| Compound | System | Method | Remark | Result |
|---|---|---|---|---|
| amorphous mixed oxide of indium, gallium and zinc in the atomic proportions 4:1:1 | O atom (bonded to 2 In, 1 Ga and 1 Zn; 3.14 Å from the defect) at interstitial H (charge -1; as a hydroxyl; nearest metals Zn at 2.3 Å, In at 2.6 Å, In at 2.6 Å, Zn at 2.9 Å and In at 3.0 Å) | r2SCAN | such values missed their lab check; a learned potential made the glass; it may ionize in a larger cell; metals trap two of the electrons, and in HSE06 such forms are almost never as stable as charge +1 | ¹⁷O quadrupolar coupling constant C_Q -1.54 MHz; EFG tensor asymmetry 0.31 |
| amorphous Ga-Zn oxide (Ga:Zn = 2:1) | O atom (bonded to 2 Ga and 1 Zn at 1.84 to 2.07 Å) (the lower in coupling of 2 such), defect-free, quenched sample 5 | r²SCAN with semicore states | such values missed their lab check; a learned potential made the glass; the sign means little, as η is near 1 | ¹⁷O quadrupolar coupling constant C_Q 4.33 MHz |
| amorphous mixed oxide of indium, gallium and zinc in the atomic proportions 2:3:1 | O atom (bonded to 1 In, 1 Ga and 1 Zn; to 1 In and 2 Ga without the defect; 3.79 Å from the defect) at an O vacancy (charge 0; the missing O was bonded to 2 Ga and 1 Zn; nearest metals Ga at 0.9 Å, Ga at 2.0 Å, Zn at 2.2 Å, Zn at 2.9 Å and Ga at 3.2 Å) | HSE06 on r²SCAN geometries | such values missed their lab check; a learned potential made the glass; includes a lasting rearrangement of the glass | ¹⁷O quadrupolar coupling constant C_Q -4.40 MHz |
| amorphous mixed oxide of indium, gallium and zinc in the atomic proportions 3:2:1 | O atom (bonded to 1 In and 3 Zn; 3.93 Å from the defect) at interstitial H (charge -1; as H on metal; nearest metals Zn at 1.8 Å, In at 1.9 Å, Ga at 2.6 Å, Ga at 3.0 Å and In at 3.0 Å) | LAK on r²SCAN geometries | such values missed their lab check; a learned potential made the glass; usually not the lowest form at this charge | ¹⁷O quadrupolar coupling constant C_Q -2.02 MHz |
| amorphous In-Ga-Zn oxide (In:Ga:Zn = 5:1:6) | O atom (bonded to 1 In and 3 Zn; 3.30 Å from the defect) at an O vacancy with one H 2.4 Å away (charge -1; as H on metal; the missing O was bonded to 1 In and 2 Zn; the metals nearest to the vacant site are Zn at 1.5 Å, Zn at 1.6 Å, In at 2.4 Å, Zn at 2.8 Å and Zn at 2.9 Å) | HSE06 on r²SCAN geometries | such values missed their lab check; a learned potential made the glass; it may ionize in a larger cell; metals trap two of the electrons, and in HSE06 such forms are almost never as stable as charge +1 | ¹⁷O quadrupolar coupling constant C_Q 1.85 MHz |
| indium zinc oxide (amorphous, 2 In per 1 Zn) | O atom (bonded to 3 In and 1 Zn; 2.83 Å from the defect) at an O vacancy holding one H (charge +1; as H on metal; the missing O was bonded to 3 In; nearest metals In at 2.0 Å, In at 2.3 Å, In at 3.4 Å, In at 3.6 Å and In at 3.8 Å) | HSE06 on r²SCAN geometries | such values missed their lab check; a learned potential made the glass; the sign means little, as η is near 1 | ¹⁷O quadrupolar coupling constant C_Q 2.57 MHz |
| amorphous In-Ga oxide (In:Ga = 1:5) | O atom (bonded to 1 In and 2 Ga; to 1 In and 1 Ga without the defect; 2.79 Å from the defect) at an O vacancy (charge +2; the missing O was bonded to 4 Ga; nearest metals Ga at 2.2 Å, Ga at 2.3 Å, Ga at 3.1 Å, Ga at 3.1 Å and Ga at 3.1 Å) | HSE06 on r²SCAN geometries | such values missed their lab check; a learned potential made the glass; includes a lasting rearrangement of the glass | ¹⁷O quadrupolar coupling constant C_Q 6.84 MHz |
| indium gallium oxide (amorphous, 1 In per 2 Ga) | O atom (bonded to 2 In and 1 Ga at 1.95 to 2.15 Å), defect-free, quenched sample 4 | LAK on r²SCAN geometries | such values missed their lab check; a learned potential made the glass | ¹⁷O quadrupolar coupling constant C_Q 4.99 MHz |
| amorphous mixed oxide of indium, gallium and zinc in the atomic proportions 3:1:1 | O atom (bonded to 2 In and 1 Zn; 3.08 Å from the defect) at an O vacancy with one H 2.8 Å away (charge -1; as H on metal; the missing O was bonded to 3 In and 1 Ga; the metals nearest to the vacant site are Ga at 1.4 Å, In at 2.0 Å, In at 2.5 Å, In at 3.6 Å and Ga at 3.9 Å) | HSE06 on r²SCAN geometries | such values missed their lab check; a learned potential made the glass; metals trap two of the electrons, and in HSE06 such forms are almost never as stable as charge +1 | ¹⁷O quadrupolar coupling constant C_Q 5.17 MHz |
| amorphous In-Zn oxide (In:Zn = 5:1) | O atom (bonded to 3 In; 2.91 Å from the defect) at an O vacancy with one H 4.1 Å away (charge +1; as H on metal; the missing O was bonded to 4 In; the metals nearest to the vacant site are In at 2.2 Å, In at 2.3 Å, In at 2.5 Å, In at 2.7 Å and Zn at 2.9 Å) | LAK on r²SCAN geometries | such values missed their lab check; a learned potential made the glass | ¹⁷O quadrupolar coupling constant C_Q 5.62 MHz |
| amorphous mixed oxide of indium, gallium and zinc in the atomic proportions 10:1:1 | O atom (bonded to 3 In; 2.77 Å from the defect) at two interstitial H from a split H2 (charge 0; as one H on metal and a hydroxyl; the metals nearest to either H are In at 1.9 Å, In at 2.0 Å, In at 2.5 Å, In at 2.6 Å and In at 2.7 Å) | LAK on r²SCAN geometries | such values missed their lab check; a learned potential made the glass | ¹⁷O quadrupolar coupling constant C_Q 4.52 MHz |
| amorphous InGaZnO4 (cooled at 3 K/ps) | O atom (bonded to 2 In and 1 Ga; to 2 In and 2 Ga without the defect; 2.98 Å from the defect) at an O vacancy holding one H (charge +1; as H on metal; the missing O was bonded to 1 In, 1 Ga and 1 Zn; nearest metals Ga at 1.9 Å, Zn at 1.9 Å, In at 2.2 Å, Ga at 3.5 Å and Ga at 3.5 Å) | LAK on r²SCAN geometries | such values missed their lab check; a learned potential made the glass | ¹⁷O quadrupolar coupling constant C_Q 3.71 MHz |
| amorphous mixed oxide of indium, gallium and zinc in the atomic proportions 2:1:3 | O atom (bonded to 1 In and 3 Zn; 3.61 Å from the defect) at an O vacancy holding one H (charge -1; as H on metal; the missing O was bonded to 1 In and 3 Zn; nearest metals Zn at 2.0 Å, Zn at 2.2 Å, In at 2.2 Å, Zn at 2.4 Å and Zn at 3.2 Å) | r2SCAN | such values missed their lab check; a learned potential made the glass; it may ionize in a larger cell; metals trap two of the electrons, and in HSE06 such forms are almost never as stable as charge +1 | ¹⁷O quadrupolar coupling constant C_Q -1.29 MHz; EFG tensor asymmetry 0.26 |
| amorphous Ga-Zn oxide (Ga:Zn = 1:1) | O atom (bonded to 1 Ga and 2 Zn; 2.89 Å from the defect) at an O vacancy with one H 2.5 Å away (charge -1; as H on metal; the missing O was bonded to 1 Ga and 2 Zn; the metals nearest to the vacant site are Ga at 1.6 Å, Zn at 1.7 Å, Zn at 2.2 Å, Ga at 2.9 Å and Ga at 3.3 Å) | r2SCAN | such values missed their lab check; a learned potential made the glass; metals trap two of the electrons; the sign means little, as η is near 1 | ¹⁷O quadrupolar coupling constant C_Q 5.19 MHz; EFG tensor asymmetry 0.93 |
| gallium zinc oxide (amorphous, 1 Ga per 2 Zn) | O atom (bonded to 2 Ga and 1 Zn; 3.28 Å from the defect) at interstitial H (charge -1; as H on metal; nearest metals Zn at 1.6 Å, Zn at 2.0 Å, Zn at 2.7 Å, Zn at 2.9 Å and Zn at 3.0 Å) | r2SCAN | such values missed their lab check; a learned potential made the glass; usually not the lowest form at this charge; includes a lasting rearrangement of the glass | ¹⁷O quadrupolar coupling constant C_Q 5.54 MHz; EFG tensor asymmetry 0.24 |
| amorphous mixed oxide of indium, gallium and zinc in the atomic proportions 1:1:2 | O atom (bonded to 2 In and 1 Ga; 2.89 Å from the defect) at an O vacancy with one H 2.4 Å away (charge -1; as H on metal; the missing O was bonded to 1 In, 1 Ga and 2 Zn; the metals nearest to the vacant site are Zn at 1.5 Å, Zn at 1.6 Å, In at 2.0 Å, Ga at 3.0 Å and Ga at 3.6 Å) | HSE06 on r²SCAN geometries | such values missed their lab check; a learned potential made the glass; it may ionize in a larger cell; metals trap two of the electrons, and in HSE06 such forms are almost never as stable as charge +1; includes a lasting rearrangement of the glass; the sign means little, as η is near 1 | ¹⁷O quadrupolar coupling constant C_Q 4.55 MHz |